First-principles data

| Crystal | Space group | System | Functional | Electron mobility from full matrix elements [cm²/(V s)] |
|---|---|---|---|---|
| palladium diphosphide (PdP2) | C2/c | carriers: electrons | full matrix elements in PBEsol, on HSE06's bands | 1400 |